Calculated properties

Formula	Space group	System	Method	Remark	Result
YTeI	Pmmn	-	optB88-vdW	-	minimum optical phonon frequency ω_min at the Γ point (imaginary modes negative) 41.64 cm⁻¹
V4C2SSe	P-6m2	-	DFT-HSE06	-	bulk elastic modulus 206 GPa
Sr5Te3SSe	Cm	-	DFT-r2SCAN	doubtful	electron effective mass m* 0.38 m₀
Mg6ZrSn	Amm2	-	DFT-r2SCAN	-	cell volume per atom 22.2 Å³ per atom
A15 triniobium germanide	-	+3% uniaxial strain along [001], other dimensions held	HISS+SOC	-	average DOS within approximately ±0.2 eV of the Fermi level 0.772 states/eV per atom
Ti6HfAl	P-6m2	-0.5% biaxial strain in the (0001) plane	mBEEF	-	cell volume per atom 17.3 Å³ per atom
Y2CuAl	Fm-3m	-	PET-OMat-S (machine-learned potential)	-	bulk elastic modulus 63 GPa
RbK3Ag4Se4	I4mm	-	PET-MAD-S 1.6 (machine-learned potential)	-	bulk elastic modulus 29 GPa
ScPtAgIn	F-43m	-	SCAN	-	enthalpy of formation -0.78 eV/atom
Pt2S3Te	P3m1	+1.5% biaxial strain in the (0001) plane	HSE06+D3(BJ)	-	average DOS within approximately ±0.2 eV of the Fermi level 0.134 states/eV per atom; ΔE vs. the undeformed cell 5.888 meV/atom; mean in-plane stress σ∥ (positive = tensile) 3.435 GPa
ZnSiPSb	Cc	-0.75% biaxial strain in the (001) plane	DFT-HSE06	-	calculated minimum direct band gap 1.538 eV
Pd5SnAs	P4/mmm	-	MS-PBEl	-	cell volume per atom 16.0 Å³ per atom
AgSbSn	Amm2	-	PET-OMat-S (machine-learned potential)	doubtful: it relaxed to a cell whose proportions differ from the given one's by over 8%	cell volume per atom 24.9 Å³ per atom
Cd2Zn3SeTe4	R3m	-	DFT-PBEsol	-	cell volume per atom 29.2 Å³ per atom
Ba2OsH6	Fm-3m	-	DFT-PBEsol	-	cell volume per atom 14.1 Å³ per atom
Cs5K3S2Se2	Cm	-	DFT-PBEsol	-	electron effective mass m* 0.34 m₀
Ta3Mo2WB6	C2	-	DFT-HSE06	-	average DOS within approximately ±0.4 eV of the Fermi level 0.285 states/eV per atom
Ga5As2Sb3	Imm2	-	DFT-r2SCAN	-	minimum optical phonon frequency ω_min at the Γ point (imaginary modes negative) 52.83 cm⁻¹
WAlSe4	Cmmm	-	DFT-PBEsol	-	cell volume per atom 21.8 Å³ per atom
Zr2Mo3Cr	R-3m	-	DFT-PBEsol	-	cell volume per atom 17.0 Å³ per atom
Nb3Mn2Pd	P4/mmm	-	DFT-r2SCAN	-	average DOS within approximately ±0.2 eV of the Fermi level 0.535 states/eV per atom
Ca3In6Bi2Sb	C2/m	-	DFT-PBEsol	-	average DOS within approximately ±0.4 eV of the Fermi level 0.439 states/eV per atom; mixing energy relative to CaIn2Bi and CaIn2Sb in the P4/mmm structure 0.526 meV/atom
V5Pt	Cmmm	-	MACE-MPA-0 (machine-learned potential)	-	enthalpy of formation -0.26 eV/atom
ScAl3N4	R3m	-	DFT-r2SCAN	-	minimum optical phonon frequency ω_min at the Γ point (imaginary modes negative) 97.58 cm⁻¹; one-third of the trace of the high-frequency dielectric tensor 4.918; static refractive index n(0) averaged over directions 2.218; Δn (ne − no) -0.054